WPtCu in P4/nmm, tetragonal by PET-OMat-S (machine-learned potential) => lowest optical phonon at the zone centre (negative if imaginary) 43.83 cm⁻¹
Hf2MoPd in P4/mmm, tetragonal by PET-MAD-S 1.6 (machine-learned potential) => elastic constant C44 53.70 GPa, Poisson's ratio (Hill average) 0.340, longitudinal speed of sound in a polycrystal 4.006 km/s, transverse speed of sound in a polycrystal 1.971 km/s, elastic Debye temperature 250.7 K
Mg3NiO4 in Pm-3m, +1.5% uniaxial strain along [110] by MACE-MPA-0+D3(BJ) (machine-learned potential) => volume 9.4 Å³/atom
CaCdAsH in P63mc, +1.5% uniaxial strain along [11-20] by HSE06 => theoretical smallest direct gap 1.822 eV, energy relative to the unstrained cell 1.149 meV/atom, uniaxial stress, positive in tension 1.225 GPa
In4PAsSb2 in Pmm2, orthorhombic, +0.5% biaxial strain in the (001) plane by HSE03 => theoretical smallest direct gap 0.178 eV
Hf4Ga2CN in P-3m1, trigonal by HSE06 (remark: doubtful: it includes the strain energy of another functional's geometry) => energy of formation -1.02 eV/atom
Cu2HgSnS4 in I-42m by r2SCAN => lattice constant a 5.588 Å, lattice constant c 10.93 Å, density 5.593 g/cm³, mean distance to the nearest neighbour 2.357 Å, shortest distance from S to its first shell of neighbours 2.307 Å, longest distance from S to its first shell of neighbours 2.570 Å; vs measured: a = 5.566 Å (tetragonal), density 5.66 g/cm³ (tetragonal, calculated from X-ray cell)
Mo4InC2As in P-6m2, hexagonal, on the lattice of V4InC2As by HSE06 => density of states within about 0.2 eV of the Fermi level 0.428 states/eV per atom
MgBeSe2 in P-4m2, tetragonal by LDA => shear modulus (Hill average) 26.57 GPa, Young's modulus (Hill average) 70.15 GPa, highest zone-centre vibration of the computed cell 517.1 cm⁻¹, Poisson's ratio (Hill average) 0.320, longitudinal speed of sound in a polycrystal 5.111 km/s, transverse speed of sound in a polycrystal 2.630 km/s
SiO2 in Ibam, -3.6% biaxial strain in the (010) plane, other dimensions held by r2SCAN => static permittivity 4.6; vs measured: unstrained SiO2 (phase not stated): static permittivity 4 (298 K)
ZnScS2 in R-3m, rhombohedral by PET-OMAD-S (machine-learned potential) => volume 17.0 Å³/atom
NaFeO6Cl in P312, trigonal by PBE0 (remark: without LO-TO splitting) => top optical phonon 853 cm-1
AsSeBr in P21/m by r²SCAN+D3(BJ) => lattice constant a 6.375 Å, lattice constant b 3.783 Å, lattice constant c 6.629 Å, density 4.857 g/cm³, mean distance to the nearest neighbour 2.598 Å, mean distance from Br to its 3 nearest neighbours 2.896 Å
CdInAsS in R3m, +1.5% uniaxial strain along [0001] by PBEsol => energy relative to the unstrained cell 1.177 meV/atom, uniaxial stress, positive in tension 1.192 GPa
TlInS in Cmcm, orthorhombic, -1.6% biaxial strain in the (001) plane by PET-OMAD-S (machine-learned potential) => volume 25.9 Å³/atom
ZnSnAsSb in R3m by PET-OMat-S (machine-learned potential) => bulk modulus 40 GPa